Simulation summary

Formula  Space group  System  Theory  Remark  Result
α-cristobalite-type SiO$_2$(101) with a surface fluorine concentration of 4.9 × 10¹⁸ atoms m⁻²  -  C atom (bonded to 2 H, N and C; C-N 1.49 Å, C-C 1.52 Å) of intact adsorbed Hf(NEtMe)4, at a coverage of 0.61/nm²  PBEsol ΔSCF on r²SCAN+rVV10 geometries  not checked against measurements  carbon 1s core-electron binding energy shift (ΔCEBE) from C bonded to 2 H, N and C in gaseous tetrakis(ethylmethylamino)hafnium 0.97 eV
Si2CN4  Aea2  Au on C's site  HSE  -  minimum stable charge q$_{min}$ -3 e
the aqueous cleavage of the Si-N bond of Si(NH2)F2-NHSiH3 (a cluster model of silicon nitride) by H2F3⁻  -  3 further explicit waters, etchant at 1 mol/L, associative path  r²SCAN-D4/SMD//B3LYP-D4  this method missed its lab check  G(reactant complex) − G(separated reactants) at 25 °C 21.9 kJ mol⁻¹; G(TS1) − G(separated reactants) for Si–F bond formation with H transfer at 25 °C 24.4 kJ mol⁻¹; Gibbs free energy of the first intermediate (adduct) relative to the separated reactants at 25 °C -7.8 kJ mol⁻¹; G(TS2, 3 H transfers) − G(separated reactants) at 25 °C -2.7 kJ mol⁻¹; relative free energy at 25 °C of the adduct formed as the second intermediate, with the sum of the isolated reactants set to zero -49.2 kJ mol⁻¹; G(TS3, Si-O forming) − G(separated reactants) at 25 °C -21.8 kJ mol⁻¹
CCHCH$_2$CHC + O → CCHCHCHC + OH reaction with all species adsorbed on Pt(111)  -  -  harmonic transition-state theory on optB88-vdW//rev-vdW-DF2  the same calculation in rev-vdW-DF2 missed its lab check on barriers  log10(k$_f$/s⁻¹) at 200 °C, per site at unit coverages -0.9; log10(k$_f$/s⁻¹) at 300 °C, per site at unit coverages 1.6; log10(k$_f$/s⁻¹) at 400 °C, per site at unit coverages 3.3; log10 of the reverse reaction rate per site in s⁻¹ at unit coverages and 300 °C 0.5
amorphous gallium zinc oxide with an atomic Ga:Zn ratio of 1:5  -  O atom (bonded to 1 Ga and 3 Zn; to 1 Ga and 2 Zn without the defect; 3.48 Å from the defect) at interstitial H (charge +1; as a hydroxyl; nearest metals Zn at 2.4 Å, Zn at 2.5 Å, Zn at 2.6 Å, Zn at 2.6 Å and Ga at 2.8 Å)  r²SCAN  not checked against measurements; a learned potential made the glass; without the cell's charged background, about 0.2 eV higher per unit of positive charge; with the core hole its sign may differ  initial-state O 1s core-level binding energy shift relative to the O average in the defect-free film 0.47 eV; change in the atom's initial-state O 1s binding energy on introducing the defect 0.56 eV
corundum (Al$_2$O$_3$)  -  O$_{i}$–Hf$_{Al}$ pair, charge -1, atom: O with 2 Al at 1.79 to 1.83 Å, 1 Hf at 1.99 Å and 2 O at 2.16 to 2.21 Å, 2.0 Å from the defect  r²SCAN ΔSCF  such values missed their lab check  change in oxygen 1s binding energy from its perfect-crystal value -1.98 eV; O 1s initial-state CLS vs. defect-free bulk -1.77 eV; final-state term of the O 1s CLS (referenced to the defect-free bulk) -0.21 eV
Zn on Si's site near the interface of amorphous SiO2 on amorphous InGaZnO4  -  2.1 Å into the amorphous SiO2 from interface 2, at a site bonded to 4 O  TASK  one site in one model; a metastable level in HSE06; includes a wider rearrangement of the stack; not converged with the cell's size; the same calculation in HSE06 missed its lab check  -1/-2 trap level above the valence band edge of amorphous InGaZnO$_4$ 0.58 eV
cubic ordered Mg$_{0.125}$Zn$_{0.875}$Se  F$\bar{4}$3m  Sn$_{Mg}$ center, ordered alloy  G0W0 from r²SCAN + r²SCAN relaxation energies  the host's gap may be too narrow; not converged with the cell's size; not checked against measurements  charge-state transition level (+1/+2) referenced to the VBM 1.55 eV; charge-state transition level (0/+1) referenced to the VBM 1.93 eV
monoclinic HfO$_2$  -  W$_{Hf}$–Sr$_{Hf}$ pair, charge -1, spin 1/2, about C1 symmetry, nucleus: Hf with 7 O at 2.06 to 2.26 Å, 3.45 Å from the atom with the most spin  r²SCAN on HSE06 geometries  -  net unpaired spin inside the atomic Voronoi polyhedron 0.004 electrons
(0001) surface of β-Si$_3$N$_4$ bearing 6.0 NH$_2$ and 6.0 NH per square nanometer  -  band of the N-H stretch of hydrogen-bonded NH bonded to two Si (the higher in wavenumber of 2 such; one mode per cell) at the reacting site after the step N-H* + SiCl4 → N-SiCl3* + HCl, slab model with a cell area of 1.5 nm²  rev-vdW-DF2  not checked against measurements; the product may have lower forms  surface-normal component of the infrared intensity per cell 19 km/mol
w-AlN  -  Ti$_{Al}$–Ge$_{Al}$ pair, charge -1, spin 1/2, about Cs symmetry, nucleus: N with 3 Al at 1.80 to 2.00 Å and 1 Ti at 1.88 Å, 1.88 Å from the atom with the most spin  DD-PBE0 on HSE06 geometries  -  ¹⁴N Fermi contact hyperfine constant -4.01 MHz; ¹⁴N dipolar HFCC A$_{dip}$ (A∥ = A$_{iso}$ + 2A_dip) -0.40 MHz; e²Qq/h (¹⁴N) 1.06 MHz; net unpaired spin inside the atomic Voronoi polyhedron -0.010 electrons
ferroelectric LiNbO$_3$  R3c  Fe$_{Li}$ center  r²SCAN with HSE06 band edges  less sure for a partly filled d or f shell; a charge may not be stable; the host's gap is unsure; this method missed its lab check  charge-state transition level (0/+1) referenced to the VBM 4.28 eV; charge-state transition level (0/+1) under the CBM 0.75 eV; charge-state transition level (-1/0) referenced to the VBM 4.48 eV; charge-state transition level (-1/0) under the CBM 0.55 eV
amorphous oxide with a metal composition of In:Ga:Zn = 2:1:3  -  O atom (of a hydroxyl; neighbours Zn at 1.98 Å (which has 4 O), Zn at 2.00 Å (4 O), Zn at 2.09 Å (4 O); H at 1.022 Å; 1.02 Å from the defect) at interstitial H (charge +1; as a hydroxyl; nearest metals Zn at 2.3 Å, Zn at 2.3 Å, Zn at 2.7 Å, Zn at 2.7 Å and Ga at 2.8 Å), spectral broadening 1 eV, measured ZnO peak used as the energy calibration standard  r²SCAN with a full core hole  such values missed their lab check; a learned potential made the glass  oxygen K-edge XAS onset (0.25 Mb cross-section threshold) 533.29 eV; intensity-weighted mean energy of the O K-edge absorption (528–548 eV) 539.85 eV; O K-edge NEXAFS peak position (1st of 2) 536.3 eV; hν at the 2nd of 2 O K-edge absorption maxima 540.8 eV
wurtzite GaN  -  S$_{N}$–O$_{N}$ pair, N↑ − N↓ equivalent to 1 μB at q = +1 and 0 μB at q = 0  HSE  one charge is never the lowest (negative U); the pair isn't bound at some charges; such values missed their lab check  relaxation energy in charge state +1, from the equilibrium geometry of charge state 0 1.30 eV
oxidative attack of aqueous H$_2$O$_2$ on the Si–C bond of the Si(OSiH$_3$)$_2$(OH)-CH$_3$ cluster used to model a low-κ organosilicate  -  3 extra explicit H2O, [etchant] = 1 M, multistep oxidation pathway  ωB97M-V/SMD//B3LYP-D4  this method missed its lab check  G(reactant complex) − G(separated reactants) at 25 °C 27.2 kJ mol⁻¹; ΔG(separated reactants → intermediate adduct) at 25 °C 108.7 kJ mol⁻¹; relative free energy of the product complex (PC) at 25 °C, with the sum of the isolated reactants set to zero -305.5 kJ mol⁻¹
F* on Al/Ru-terminated RuAl(110)  -  F coverage 10.5 atoms/nm² (8 per cell), most weakly bound adatom at its most stable site, the rest staying adsorbed  rev-vdW-DF2  metastable, as a structure with a displaced host atom lies over 1 eV lower  maximum host-atom displacement induced by all F atoms in the cell 0.34 Å; substrate deformation energy per supercell caused by all its F atoms 1.47 eV
reaction NH$_3$* + Cl* → NH$_2$* + HCl* on Al/Cu-terminated θ-CuAl$_2$(101)  -  -  harmonic transition-state theory on r²SCAN+rVV10//rev-vdW-DF2  the same calculation in rev-vdW-DF2 missed its lab check on barriers  log10(k$_f$/s⁻¹) at 200 °C, per site at unit coverages -2.4; log10(k$_f$/s⁻¹) at 300 °C, per site at unit coverages 0.3; log10(k$_f$/s⁻¹) at 400 °C, per site at unit coverages 2.2; log10 of the reverse reaction rate per site in s⁻¹ at unit coverages and 300 °C 10.5
quartz-type GeO$_2$  -  Mg$_{Ge}$ center, charge +2, spin 2, about C1 symmetry, nucleus: O with 2 Ge at 1.72 to 1.75 Å, 4.94 Å from the atom with the most spin  DD-PBE0 on HSE06 geometries  a lower, rearranged state exists; the ground state is unsure  isotropic part of the ¹⁷O hyperfine tensor 0.29 MHz; ¹⁷O anisotropic hfi parameter (A∥ − a)/2 -2.14 MHz; ¹⁷O quadrupole coupling constant -8.17 MHz; net unpaired spin inside the atomic Voronoi polyhedron 0.042 electrons
tetragonal NbP  I4$_1$md  self-supporting film (orientation (100), thickness 1.84 nm), conduction along [010] at 300 K, 11 atomic planes thick  PBEsol + non-self-consistent spin-orbit coupling on rescaled r²SCAN geometries  not checked against measurements; functionals differ widely on its moments; very sensitive to the Fermi level  ballistic electrical conductance per unit transverse length 4.19 G₀/nm; ballistic electrical conductance divided by cross-section area 0.178 ×10¹⁵ S/m²; conductance per unit cross section relative to bulk in the ballistic limit 3.05; conductivity relative to bulk at the same constant relaxation time 1.67
CH$_3$CH$_2$OH/Rh(111) with 1.9 acac nm⁻² preadsorbed  -  1.57 nm² cell, acac: acetylacetonate  rev-vdW-DF2  this method missed its lab check on clean surfaces; the clean surface's cell may differ in width  shift in adsorption energy vs. the clean surface (positive if weaker) -0.16 eV
interstitial C near the interface of SiO2 on the polar faces of 4H-SiC (model 3)  -  4.9 Å into the amorphous SiO2 from interface 1, the Si face, (0001), of 4H-SiC against SiO2, bonded to 1 O + 1 Si at charge +2, bonded to 1 O + 2 Si at charge -1  TASK  one site in one model; includes a wider rearrangement of the stack; the defect moves or rebonds away from this site; not converged with the cell's size; its depth differs with its charge; the same calculation in HSE06 missed its lab check  +2/0 CTL referenced to the 4H-SiC VBM 0.14 eV
bare tetragonal SrTiO3(001), SrO-ended  -  ordered monolayer of the phosphonic acid C4H11O3P (R-PO(OH)2 → RPO3H* + H*, R = butyl, H* on a surface anion), molecules packed at 3.3 per nm², 1 to a cell  rev-vdW-DF2  this kind of calculation missed its lab check; such tilts were far too large; protons moved, so the layer isn't quite the equation's product  chain tilt angle from the surface normal 80 deg
an N vacancy with added H and F near the interface of Al2O3 on GaN(0001)  -  1.5 Å into the GaN from interface 1, the Ga face, (0001), of GaN against Al2O3  r²SCAN  one site in one model; the defect moves or rebonds away from this site; includes a wider rearrangement of the stack; its depth differs with its charge; not checked against measurements  fixed-charge (q = +2) binding energy relative to free H and F atoms, positive if bound 6.44 eV; binding energy (positive if bound) relative to a free H atom and a free F atom (Fermi level at mid-gap of GaN) 6.27 eV
one extra Bi atom in porous carbon-doped silicon oxide (SiCOH) with two methyl groups for each three Si  -  q = -1, midgap Fermi level, mean over the most stable site in each supercell  r²SCAN  not checked against measurements; the glass is a bond-switching model  solution energy relative to bulk Bi 4.02 eV; solution energy with a gas-phase Bi atom as reference 1.74 eV
amorphous oxide with a metal composition of In:Ga:Zn = 3:2:1  -  O atom (bonded to 1 In, 1 Ga and 2 Zn at 1.83 to 2.21 Å), non-defective cell, melt-quench realization 8  LAK on r²SCAN geometries  such values missed their lab check; a learned potential made the glass  ¹⁷O quadrupole coupling constant (C_Q) -3.93 MHz
the reaction Mo((CH3)3CN)2(N(CH3)2)2* → Mo((CH3)3CN)(N(CH3)2)2* + (CH3)3CN* on Mo(110) precovered with 9.1 CO per nm²  -  1.75 nm² cell  rev-vdW-DF2  this method missed its lab check on clean surfaces' barriers; the barrier may be far too high, as the path may not begin at the reactant's lowest pose; the layer rearranges into a higher form than its reference, and a lower one may exist; only an estimate, as no saddle converged; it binds differently on the clean surface  transition-state energy relative to that on the clean surface, both referenced to the gas phase 6.15 eV
reaction Ta((CH3)3CN)(HN(CH3)2)(N(CH3)2)(NH2)* → Ta((CH3)3CN)(N(CH3)2)(NH2)* + HN(CH3)2* on N-terminated ε-TaN(10-11)  -  -  harmonic transition-state theory on rev-vdW-DF2  this method missed its lab check on barriers  lg(k$_{fwd}$/s⁻¹) at 200 °C 8.1; lg(k$_{fwd}$/s⁻¹) at 300 °C 9.1; lg(k$_{fwd}$/s⁻¹) at 400 °C 9.9; log10 of the reverse reaction rate per site in s⁻¹ at unit coverages and 300 °C -3.8
Cu2O  Pn-3m  Cl on O's site next to a vacancy of Cu, in its lowest form at each charge  HSE  the supercell may bias an open shell's anisotropy; not checked against measurements  E$_f$(strained) − E$_f$(unstrained) for q = -1 at E$_F$ = E$_{VBM}$, hydrostatic ΔV/V$_0$ = -1.5% -60 meV
pristine MgO(100) surface  -  ligand transfer O* + POCl3 → O-POCl2* + Cl*, which hands Cl to a top Mg atom (originally bonded to 5 O), in-plane supercell area: 1.41 nm2  HSE06-D3(BJ)//r²SCAN+rVV10  not checked against measurements; a lower path may exist  transition-state energy relative to the initial state of the path 0.32 eV; energy of the transition state relative to the isolated reactants -0.61 eV; energy barrier for the back reaction 1.49 eV; overall activation energy, taken as the largest climb from any state to a later one 0.32 eV
cubic AlP  -  Sc$_{Al}$ center  DD-RSH-CAM  -  single stable charge state of the dopant 0.00 e
polar Pca2₁ phase of Hf$_{0.5}$Zr$_{0.5}$O$_2$ with 6.25 cat.% Y and 6.25 cat.% Ta  -  biaxially strained (+2%) (001) film, single Hf$_{14}$Zr$_{14}$Y$_2$Ta$_2$O$_{64}$ SQS, coherent polarization reversal by exchange of the polar and nonpolar spacer layers  DFT-LDA  the same calculation in r2SCAN+rVV10 missed its lab check; real films switch at far lower fields  homogeneous-switching coercive field from the path's steepest slope, forward 29.9 MV/cm; backward intrinsic coercive field (maximum-slope estimate from the switching path) 29.0 MV/cm
one H atom on free-standing graphene with a trivacancy  -  -  r²SCAN+rVV10  r2SCAN+rVV10 missed the one such barrier measured; the atom falls into the opening, which then holds it; leaving the opening costs more  through-sheet diffusion barrier measured from the landing position 0.00 eV